Computed values

Task: estimate the rev-vdW-DF2 result for AlH(CH3)2Br* → AlH(CH3)2* + Br* on the Al-terminated Al3Ta(110) surface (remark: this method missed its lab check; the barrier may be too low, as DFT didn't follow the whole path).
Answer: activation barrier from the adsorbed reactant 0.49 eV

Task: estimate the RPBE on rescaled r2SCAN geometries result for an unsupported (100) film with a thickness of 0.74 nm, made of AlRh (Pm-3m) (5 atomic layers, both faces Al-terminated) (remark: functionals differ widely on its moments).
Answer: density of states at the Fermi level 0.737 states/(eV atom)

Q: What does LAK ΔSCF on r2SCAN geometries give for a Zn atom (neighbours O at 1.92, 2.00, 2.01 and 2.02 Å; nearest metal Zn at 2.86 Å; 3.33 Å from the defect) at an O vacancy (charge +2; the missing O was bonded to 1 In, 1 Ga and 1 Zn; nearest metals Zn at 2.4 Å, Ga at 2.7 Å, In at 2.8 Å, Zn at 3.2 Å and Zn at 3.3 Å) in amorphous In-Ga-Zn oxide (In:Ga:Zn = 5:1:6) (remark: not checked against measurements; a learned potential made the glass; without the cell's charged background, about 0.2 eV higher per unit of positive charge)?
A: The core-level Zn 2p binding-energy shift (relative to its element's mean in the defect-free film) is -0.33 eV.

Q: What does rev-vdW-DF2 give for SiF3* → SiF2* + F* on the Si-terminated tetragonal MoSi2(112) surface (remark: this method missed its lab check)?
A: The activation barrier from the adsorbed reactant is 0.39 eV.

Q: What does rev-vdW-DF2 give for a 6-atom copper nucleus on the clean monoclinic HfO2(-111) surface (lowest form found, unreacted with the surface) (remark: the same calculation in r2SCAN+rVV10 missed its lab check)?
A: The binding energy per atom against isolated adatoms (positive if bound) is 1.24 eV, the energy to detach one atom as an isolated adatom is 1.88 eV, the energy per atom relative to the bulk metal is 1.09 eV, the binding energy per atom against free atoms (positive if bound) is 2.51 eV, the energy to split into adsorbed clusters of 4 and 2 atoms is 1.39 eV and the energy to split into adsorbed clusters of 3 and 3 atoms is 2.29 eV.

Task: estimate the r2SCAN meta-GGA result for a Zn atom (bonded to 4 O; 3.45 Å from the defect) at an O vacancy (charge 0; the missing O was bonded to 1 In, 1 Ga and 1 Zn; nearest metals In at 1.1 Å, Zn at 1.8 Å, Ga at 2.9 Å, Zn at 3.1 Å and Zn at 3.3 Å) in amorphous oxide with a metal composition of In:Ga:Zn = 1:1:4 (remark: such values missed their lab check; a learned potential made the glass).
Answer: quadrupole coupling C_Q of ⁶⁷Zn 26.2 MHz and field-gradient asymmetry η 0.29

Q: What does r2SCAN+rVV10 give for MoO2Cl2 at bare θ-TaN(0001) with Ta termination (coverage 1.12 per nm², intact) (remark: partly dissociated, with a bond stretched by over 18%; the surface is metastable, as it has a lower form; at best metastable, as a reacted form is lower in r2SCAN+rVV10)?
A: The deformation energy of the surface is 0.57 eV, the deformation energy of the adsorbate is 6.40 eV, the interaction energy of the deformed adsorbate and surface is -14.07 eV, the nonlocal dispersion term of the adsorption energy is -0.74 eV, the zero-point energy change on adsorption is 0.02 eV and the highest harmonic wavenumber of the adsorbate is 708 cm-1.

Q: What does HISS + one-dimensional multiphonon theory with HSE06 coupling give for a Sn dopant on a Si site in sinoite (Si2N2O) (net spin 0 μB at charge 0 and 1 μB at charge -1) (remark: one charge is never the lowest (negative U); one vibration describes it poorly; near or past the s-wave limit, so it only shows fast capture; such values missed their lab check badly, and real capture can be far faster)?
A: The direct multiphonon capture cross-section at 300 K (electron capture at charge 0) is 1.9e-13 cm².

Q: What does LAK on r2SCAN geometries give for an In atom (bonded to 5 O at 2.10 to 2.18 Å) (the 2nd highest in coupling of 3 such) in amorphous In-Ga-Zn oxide (In:Ga:Zn = 10:1:1) (defect-free, quenched sample 2) (remark: such values missed their lab check, which had only other elements; a learned potential made the glass)?
A: The quadrupole coupling C_Q of ¹¹⁵In is 174 MHz.

Task: estimate the DD-r2SCAN result for Rh on Si's site in diamond cubic Si (Fd-3m) (net spin 1 μB at charge 0 and 0 μB at charge -1) (remark: such values missed their lab check).
Answer: relaxation energy (charge 0, from the geometry of charge -1) 0.18 eV, Huang Rhys factor (charge 0, from the geometry of charge -1) 11, effective phonon energy (charge 0, along the 0/-1 configuration coordinate) 17 meV, relaxation energy (charge -1, from the geometry of charge 0) 0.18 eV, Huang Rhys factor (charge -1, from the geometry of charge 0) 10 and effective phonon energy (charge -1, along the 0/-1 configuration coordinate) 18 meV

Q: What does TASK give for 3:1:2 amorphous In-Si-Zn oxide (In:Si:Zn atomic ratio) (remark: a learned potential made the glass; not checked against measurements)?
A: The mean electron effective mass is 0.319 m_e.

Q: What does ωB97M-V/SMD//B3LYP-D4 give for the second intermediate in the aqueous cleavage of the Si-Ge bond of SiH2F-GeH3 (a cluster model of SiGe) by F⁻ (3 further explicit waters, etchant at 1 mol/L, associative path; at this point: adduct)?
A: The Si-Ge Wiberg bond order (bond to the leaving group) is 0.73, the intrinsic atomic orbital charge on the central Si is 1.16 e, the intrinsic atomic orbital charge on the leaving Ge is -0.01 e and the Si-O Wiberg bond order (new bond) is 0.25.

Q: What does r2SCAN+rVV10 give for tetragonal (P42/nmc) ZrO2 with Si on 9.38% of the cation sites (stress-free, one quasi-random Zr29Si3O64 cell) (remark: the tetragonal cell is distorted, and is tetragonal only on average; the cell is held, and may deform if free)?
A: The mean Born effective charge of Si is 3.93 e, the mean Born effective charge of Zr is 5.38 e and the mean Born effective charge of O is -2.62 e.

Q: What does RPBE on r2SCAN+rVV10 geometries give for 1H-MoS2 monolayer, free-standing, with two side-by-side S vacancies in the upper S plane and one Hf atom (remark: the same calculation in r2SCAN+rVV10 missed its lab check)?
A: The binding energy (at its deepest site, against the free atom, positive if bound) is 5.92 eV, the energy relative to the free atom (at the transition state for passing through) is -1.80 eV, the energy relative to an adatom on the pristine sheet (at its deepest site) is -3.99 eV and the energy relative to an adatom on the pristine sheet (at the transition state for passing through) is 0.13 eV.

Q: What does PBE0-D3(BJ) give for the gas-phase reaction Mg(OtBu)2 + NH3 → Mg(NH2)(OtBu) + tBuOH (remark: not checked against measurements; the saddle lies below the separated products; the reactants first form a complex; the barrier from the reactants' complex may be much higher)?
A: The activation enthalpy at 298 K (one step, from separated reactants) is -47.5 kJ/mol and the activation entropy at 298 K and 1 bar (one step, from separated reactants) is -149 J/(mol K).

Task: estimate the HSE06 hybrid DFT result for an O vacancy near the nitrided SiO2/4H-SiC interface (polar faces) (0.6 Å into the amorphous SiO2 from interface 2, the C face, (000-1), of 4H-SiC against nitrided SiO2, at a site bonded to 1 C + 1 Si) (remark: one site in one model; one charge is only metastable; this method missed its lab check).
Answer: vertical level above valence band of 4H-SiC (charge -2 to -1) 2.29 eV, relaxation energy after the vertical transition (charge -2 to -1) 1.35 eV and mass-weighted displacement ΔQ between the charge states (-1/-2) 2.9 amu^½ Å

Task: estimate the r2SCAN (VASP) result for magnesium replacing gold at the intrinsic stacking fault on the (111) plane in Au (Fm-3m) (remark: not checked against measurements).
Answer: segregation energy (on the site nearest the fault plane, negative if bound) -0.010 eV

Task: estimate the r2SCAN+rVV10//rev-vdW-DF2 result for B atom adsorbed on the Mo(111) surface (remark: the same calculation in rev-vdW-DF2 missed its lab check).
Answer: formation energy (against BH3(g) and H2(g)) -1.33 eV

Q: What does B2GP-PLYP-D3(BJ)//ωB97X-D3(BJ) give for the gas-phase ion-pair formation e⁻ + EtCHO → CH3CH2CO⁺ + H⁻ + e⁻ (parent molecule: propanal) (remark: not checked against measurements)?
A: The thermochemical threshold energy at 0 K is 9.90 eV.

Task: estimate the HSE06 hybrid DFT result for a C dopant on an Al site in alpha-Al2O3 (in its lowest form at each charge) (remark: not checked against measurements).
Answer: change in formation energy at a hydrostatic volume change of -1.5% (charge -1, Fermi level at the valence band top) 36 meV, change in formation energy at a hydrostatic volume change of +1.5% (charge -1, Fermi level at the valence band top) -47 meV, change in formation energy at -2% biaxial strain in the (001) plane (charge -1, Fermi level at the valence band top) -138 meV, change in formation energy at +2% biaxial strain in the (001) plane (charge -1, Fermi level at the valence band top) -149 meV, change in formation energy at -1% strain under uniaxial stress along [100] (charge -1, Fermi level at the valence band top) -23 meV and change in formation energy at +1% strain under uniaxial stress along [100] (charge -1, Fermi level at the valence band top) -25 meV

Q: What does ωB97M-V//ωB97X-D3(BJ) give for the gas-phase dissociative ionization e⁻ + RhH(CO)4 → Rh(CO)4 + H⁺ + 2 e⁻ (remark: not checked against measurements)?
A: The thermochemical threshold energy at 0 K is 16.36 eV.

Q: What does r2SCAN ΔSCF on HSE06 geometries give for a Si atom (bonded to 3 Si at 2.35 to 2.38 Å and 1 Ge at 2.42 Å; 1.9 Å into the Si0.75Ge0.25 from the interface) in a stack of SiO2/Si0.75Ge0.25(001) stack (unstrained substrate) (remark: atoms' shifts narrowly missed their lab check; one small model of the interface; the alloy is an ordered stand-in; the frozen core made Si's shifts 12% too large in test molecules)?
A: The core-level Si 2p binding-energy shift (relative to the mean line inside the Si0.75Ge0.25) is 0.00 eV.

Q: What does HSE06 on r2SCAN geometries give for an In atom (bonded to 6 O; to 5 O without the defect; 2.56 Å from the defect) at an O vacancy holding two H (charge +2; as one H on metal and a hydroxyl; the missing O was bonded to 1 In, 1 Ga and 1 Zn; nearest metals Ga at 1.8 Å, Zn at 2.1 Å, In at 2.1 Å, Ga at 3.0 Å and Zn at 3.6 Å) in amorphous oxide with a metal composition of In:Ga:Zn = 2:1:1 (remark: such values missed their lab check, which had only other elements; a learned potential made the glass; includes a lasting rearrangement of the glass)?
A: The quadrupole coupling C_Q of ¹¹⁵In is 177 MHz.

Task: estimate the HSE06 hybrid DFT result for a Bi dopant on an In site in cubic InP (F-43m) (neutral) (remark: from a small supercell, whose images affect the defect strongly).
Answer: distance from Bi to P (the 4 nearest P) 2.74 Å and stretching force constant between Bi and P (the 4 nearest P) 4.8 eV/Å²

Q: What does PBEsol ΔSCF on r2SCAN+rVV10 geometries give for a surface Ti atom (bonded to 5 N, and to C of the adsorbate; 0.1 Å below the adsorbate-free surface's top heavy atom) beside intact adsorbed AlMe2Cl on bare TiN(100) (coverage 0.86 per nm²) (remark: its lab check passed, but had no case like this)?
A: The core-level Ti 2p3/2 binding-energy shift (relative to the substrate's own line) is 0.04 eV.

Task: estimate the PBEsol + harmonic transition-state theory on rescaled r2SCAN geometries and vibrations result for interstitial H diffusion in V (Im-3m) (no tunneling, under 1 bar of H2, as if the solution stayed dilute and no compound formed) (remark: the same calculation in r2SCAN missed its lab check on activation energies; run without spin, though r2SCAN would give the crystal moments; rough, as the barrier is comparable to kT; beyond the dilute limit, so only a formal value).
Answer: log10 of the permeability in atoms/(m s) (100 °C) 24.3, log10 of the permeability in atoms/(m s) (400 °C) 22.0 and log10 of the permeability in atoms/(m s) (800 °C) 21.0

Q: What does transition-state theory on ωB97M-V//r2SCAN+rVV10 give for (diisopropylamino)silane adsorbed on methylated amorphous SiO2 (a model of SiOCH), with 2.8 Si-CH3 and 1.4 OH per nm² (1.45 nm² cell, gas at 10 Pa) (remark: not checked against measurements; one patch of a glass that a learned potential made; the slab may have a lower form)?
A: The log10 of the equilibrium fractional coverage by the intact molecule, ignoring reactions (250 °C) is -7.7.

Task: estimate the optB88-vdW//rev-vdW-DF2 result for WBr5(a) + SiH3(a) → WBr4(a) + SiH3Br(a) on a W(110) surface (remark: this method puts whole depositions too far uphill).
Answer: reaction energy (each species adsorbed separately) -0.08 eV

Q: What does optB88-vdW//PBE0-D3(BJ) give for the gas-phase reaction Al(CH3CH(CH2)CH3)2Br → Al(CH3CH(CH2)CH3)(CH3)Br + CH3CHCH2 (remark: not checked against measurements)?
A: The reaction enthalpy at 298 K is 73.0 kJ/mol.

Task: estimate the r2SCAN meta-GGA result for an O atom (bonded to 2 In and 1 Ga at 1.83 to 2.14 Å) in low-density a-InGaZnO4 (ρ = 5.53 g/cm³) (defect-free, quenched sample 5) (remark: such values missed their lab check; a learned potential made the glass).
Answer: quadrupole coupling C_Q of ¹⁷O 3.78 MHz and field-gradient asymmetry η 0.22

Task: estimate the r2SCAN meta-GGA result for an O atom (bonded to 3 Zn; 3.31 Å from the defect) at an O vacancy (charge +2; the missing O was bonded to 4 Zn; nearest metals Zn at 2.4 Å, Zn at 2.5 Å, Zn at 2.5 Å, Zn at 2.6 Å and Zn at 2.8 Å) in amorphous indium-zinc oxide (1:3 In:Zn) (remark: not checked against measurements; a learned potential made the glass; without the cell's charged background, about 0.2 eV higher per unit of positive charge; with the core hole its sign may differ).
Answer: initial-state O 1s binding-energy shift (relative to its element's mean in the defect-free film) -0.52 eV and initial-state O 1s binding-energy shift (relative to the same atom without the defect) 0.11 eV

Q: What does HSE06 hybrid DFT give for interstitial O in amorphous In-Ga-Zn oxide (In:Ga:Zn = 4:2:3) (mean over 3 sites with 2 In + 1 Zn around the defect's anion, Fermi level at the conduction band minimum, against ½O2) (remark: a learned potential made the glass; not checked against measurements, and a related check on crystals missed)?
A: The formation energy (charge -2) is -0.58 eV.